Calculated properties

| crystal | symmetry | case | functional | lowest optical phonon at the zone centre (negative if imaginary) [cm⁻¹] | mean electronic relative permittivity | long-wavelength refractive index (mean over directions) |
|---|---|---|---|---|---|---|
| wolframite-type scandium orthotantalate | P2/c | -1% uniaxial deformation along [010] | r2SCAN meta-GGA | 116.0 | 4.670 | 2.161 |